Calculated properties

According to ωB97M-V//ωB97X-D3(BJ), the gas-phase dissociation CoH(iPr-amd)⁺ → CoH⁺ + iPr-amd (iPr-amd: N,N'-diisopropylacetamidinato) (remark: not checked against measurements; a ground state's spin is unsure) has a dissociation energy D_0 of 4.29 eV.
According to r2SCAN molecular dynamics, the recoil ejection of Cl from the surface of α-Al2O3 (0001) surface after substituting 2 Cl for O at 2.9 per square nanometre, starting from the bare surface (kick along the outward normal to the Cl atom, which has 2 Cl-Al bonds to the surface and lies 0.24 Å below the highest atom, 1.37 nm² cell at 0 K, one trajectory after a recoil of 7.816 eV) (remark: the fragment may still share charge with the slab where its flight was stopped) has a restoring force F acting on the recoiling Cl atom at 8.36 fs of 2.91 eV/Å, a restoring force F acting on the recoiling Cl atom at 17.72 fs of 2.84 eV/Å, a restoring force F acting on the recoiling Cl atom at 26.6 fs of 2.29 eV/Å, a restoring force F acting on the recoiling Cl atom at 38.8 fs of 1.62 eV/Å, a restoring force F acting on the recoiling Cl atom at 52.81 fs of 0.93 eV/Å and a restoring force F acting on the recoiling Cl atom at 65.7 fs of 0.63 eV/Å.
According to DD-PBE0 on HSE06 geometries, Ru on Ti's site in rutile TiO2 (P42/mnm) (charge +1, spin 3/2, about D2h symmetry, nucleus: O with 3 Ti at 1.94 to 1.99 Å, 4.57 Å from the atom with the most spin, mean of 8 alike) (remark: the sign means little, as η is near 1) has a ¹⁷O quadrupolar coupling constant CQ of 1.30 MHz.
At the transition-state theory with Eckart tunneling on PBE0-D3(BJ)//ωB97X-D3(BJ) level, the reaction of MoO2(CH3O)Br with CH3OH to form MoO2(CH3O)2 and HBr in the gas phase (remark: the same calculation in ωB97M-V missed its lab check on rates) shows a log10 of the bimolecular rate constant in cm³/(molecule·s) at 100 °C (high-pressure limit) of -18.4, a log10 of the bimolecular rate constant in cm³/(molecule·s) at 200 °C (high-pressure limit) of -17.6, a log10 of the bimolecular rate constant in cm³/(molecule·s) at 300 °C (high-pressure limit) of -17.1 and a log10 of the bimolecular rate constant in cm³/(molecule·s) at 400 °C (high-pressure limit) of -16.7.
At the LAK on r2SCAN geometries level, InGaZnO4 (R3m) with As on 11.1% of the Zn sites (1.4×10²¹ cm⁻³) (crystal with Ga and Zn in separate layers, periodic array of neutral dopants, at the undoped r2SCAN lattice, site symmetry 1, no spin-orbit coupling) (remark: the same calculation in HSE06 missed its lab check; another form is close in energy, and other methods may prefer it) shows a calculated dopant-induced band-gap change ΔEg between host-derived band edges of 0.245 eV.
According to r2SCAN with HSE06 band edges, the As_F defect in rhombohedral YOF (in the growth that favours it most, with chemical potentials relative to the elements of 0 eV for As and -4.97 eV for F) (remark: not checked against measurements) has a formation energy E_f of the defect with charge +2 for a Fermi level at the top of the valence band of -0.75 eV.
According to PBEsol on r2SCAN geometries, vacancy-mediated Zn diffusion in VN (vanadium nitride) (No. 187) (on N's site, paired with a vacancy of N) (remark: not checked against measurements; a structure wasn't relaxed in its final electronic state) has a solute–vacancy binding energy (positive = attractive) of 0.42 eV.
At the harmonic transition-state theory on optB88-vdW//rev-vdW-DF2 level, the reaction Si3H8* → SiH3SiH2* + SiH3* on Ru/Si-terminated CsCl-type RuSi(110) precovered with 2.1 tmm per nm² (0.97 nm² cell, tmm: trimethylenemethane) (remark: the same calculation in rev-vdW-DF2 missed its lab check on clean surfaces' barriers; a bond is so stretched that an adsorbate may be little more than its pieces; the barrier may be far too high, as the path may not begin at the reactant's lowest pose; the layer rearranges into a higher form than its reference, and a lower one may exist) shows a log10 of the reverse rate coefficient in s⁻¹ per surface site at 300 °C, for unit coverages of the reacting species of -7.0.
At the rev-vdW-DF2//r2SCAN+rVV10 level, the ligand transfer F* + Hacac → acac* + HF, which hands acac to the added Ga atom (originally bonded to 6 F) on GaF3(01-12) with a single extra GaF3 formula unit (2.01 nm² cell) (remark: not checked against measurements) shows a reactant adsorption energy before reaction (negative means binding) of -1.88 eV, a ΔE from separated reactants to adsorbed products, prior to desorption of -0.77 eV and an overall reaction energy for the lowest-energy surface structure found, separated reactants to separated products of -0.68 eV.
At the PBEsol ΔSCF on r2SCAN+rVV10 geometries level, a Ga atom (in C2H6Ga; bonded to 2 C, and to 2 O of the surface) of the adsorbed product of the step O-H* + GaMe3 → O-GaMe2* + CH4 on bixbyite-phase In2O3(111) after hydroxylation, with 3.4 OH/nm² in bridging positions (coverage 0.56 per nm²) (remark: its lab check passed, but had no case like this; its calibration, in a metal, may not carry over; the product may have lower forms) shows a Ga 2p3/2 BE (vs. E_vac of the adsorbate-free surface, one-point calibration to experiment) of 1120.96 eV.
At the DD-PBE0 on HSE06 geometries level, Pd on Ga's site in β-Ga2O3 (C2/m) (charge -1, spin 1, on the Ga site with 6 O at a mean 2.00 Å, about Cs symmetry, nucleus: Ga with 6 O at 1.95 to 2.10 Å, 3.1 Å from the atom with the most spin, mean of 2 alike) (remark: the isotropic part lacks core polarization) shows an isotropic hf interaction constant a of ⁶⁹Ga of -9.47 MHz and an anisotropic part (A∥ − a_iso)/2 of the ⁶⁹Ga hyperfine interaction of 0.35 MHz.
At the HSE06 level, the Ge_Si–Na_i complex in alpha-quartz SiO2 (charge 0, spin 1/2, about C1 symmetry) (remark: this charge is never the stable one) shows a total spin population on the Ge atoms of 0.51 electrons, a total spin population on the Na atoms of 0.00 electrons, a total spin population on the O atoms of 0.48 electrons and a total spin population on the Si atoms of 0.01 electrons.
According to B3LYP-D4/C-PCM, the first intermediate of H2O2-mediated aqueous oxidation of the Ga-P bond in Ga(OH)2(H2O)-PH2, a cluster representing GaP (3 further explicit waters, etchant at 1 mol/L, multistep oxidation; at this point: with the bond whole and a new group other than water on the metal) has a r(Ga–P_leaving) of 2.329 angstrom.
According to HSE06//r2SCAN+rVV10, the reaction N(surface) + 3/2 F2(g) → 3 F(surface) + 1/2 N2(g) on GaN(0001) with a 3:4 F:top-layer Ga ratio, after substitution of 5.7 N nm⁻² by 3 F apiece (1.05 nm² cell) (remark: not checked against measurements; a rebuilt layer, which a real surface needn't reach; the polar slab has an unscreened field) has a mean energy of reaction for building up this coverage from zero of -9.67 eV.
According to rev-vdW-DF2//r2SCAN+rVV10, the reaction HfI2* + F* + SiI4(g) → HfI3* + SiFI3(g) at a top Hf atom (originally bonded to 6 F) on amorphous form of HfOF2 (1.39 nm² cell) (remark: not checked against measurements; a state may be metastable; one site of one small amorphous model) has a reaction energy of the ligand's uptake of -0.05 eV.
According to harmonic transition-state theory on optB88-vdW//rev-vdW-DF2, the CHCHCH* + O* → CHCHC* + OH* step on the (100) surface of Rh (remark: the same calculation in rev-vdW-DF2 missed its lab check on barriers) has a log10 of the forward rate coefficient in s⁻¹ per surface site at 200 °C, for unit coverages of the reactants of 4.6, a log10 of the forward rate coefficient in s⁻¹ per surface site at 300 °C, for unit coverages of the reactants of 6.0, a log10 of the forward rate coefficient in s⁻¹ per surface site at 400 °C, for unit coverages of the reactants of 6.9 and a log10 of the reverse rate coefficient in s⁻¹ per surface site at 300 °C, for unit coverages of the reacting species of 8.6.
According to optB88-vdW//rev-vdW-DF2, the dissociation of adsorbed Hf(N(CH3)2)3 into adsorbed Hf(N(CH3)2)2 and N(CH3)2 on Hf/N-terminated HfN(100) (remark: this method puts whole depositions too far uphill) has a ΔrE for separately adsorbed species of 0.07 eV.
At the HSE06-D3(BJ)//r2SCAN+rVV10 level, the reaction SnCl4(g) + H* → SnCl3* + HCl(g) (exchange with a surface group; the two bonds swap partners) at a surface Sn atom next to Ge on H-passivated Ge(001)-(2×1) (2.56 nm² cell) (remark: not checked against measurements) shows an Ea (relative to the adsorbed state) of 1.21 eV, a saddle-point energy relative to the separated reactants of 0.58 eV, an Eb,rev referenced to the adsorbed products of 1.73 eV and a maximum uphill energy along the full pathway through desorption, from any state to any later one of 1.21 eV.
At the RPBE level, the C_S–Re_Mo complex in 2H-MoS2 (No. 194) (2H polytype, at the measured lattice, charge +1, Cs symmetry, local vibrational mode: the highest of 3) shows a wave number within the harmonic approximation of 622 cm⁻¹.
At the r2SCAN level, an In atom (bonded to 4 O; to 5 O without the defect; 3.43 Å from the defect) at interstitial H (charge +1; as a hydroxyl; nearest metals Zn at 2.2 Å, In at 2.5 Å, In at 2.7 Å, Zn at 2.8 Å and Zn at 2.9 Å) in amorphous In-Zn oxide (In:Zn = 1:2) (remark: such values missed their lab check, which had only other elements; a learned potential made the glass) shows a ¹¹⁵In NMR quadrupolar coupling parameter C_Q of 254 MHz and a quadrupole asymmetry parameter η of 0.84.
At the r2SCAN with HSE06 band edges level, Pb on Sc's site in cubic Sc2O3 (Ia-3) (on the 8a site with 6 O neighbours at a mean 2.12 Å, with the pure elements as reservoirs) (remark: not checked against measurements) shows a defect formation energy at mid-gap of 8.13 eV and a most stable charge state with the Fermi level at midgap of 1 e.
According to HSE06 on r2SCAN geometries, an In atom (bonded to 6 O; 3.86 Å from the defect) at interstitial H (charge -1; as a hydroxyl; nearest metals Zn at 2.6 Å, Zn at 2.7 Å, In at 2.7 Å, Ga at 3.0 Å and Zn at 3.2 Å) in amorphous multicomponent oxide with In, Ga and Zn cations in a mole ratio of 2:1:2 (remark: such values missed their lab check, which had only other elements; a learned potential made the glass; it may ionize in a larger cell; metals trap two of the electrons, and in HSE06 such forms are almost never as stable as charge +1; includes a lasting rearrangement of the glass) has a ¹¹⁵In NMR quadrupolar coupling parameter C_Q of 126 MHz.
According to HSE06, free-standing hexagonal BN monolayer with one B atom replaced by Y (remark: the conduction band edge is a weakly bound state; such values missed their lab check) has a trap depth Ec − Et (+/0) of 6.14 eV.
According to r2SCAN+rVV10, an F atom (bonded to 3 Zr of the surface) of reacted CF2 (split into CF (on O and Zr) and F (on Zr)) on clean monoclinic ZrO2(-111) surface (coverage 0.75 per nm²) (remark: other products may be lower) has a shortest adsorbate–surface F–Zr distance of 2.07 angstrom, a distance from F to the farthest surface Zr atom bonded to it of 2.72 angstrom and a Δz above the uppermost heavy atom of the adsorbate-free surface of 0.2 angstrom.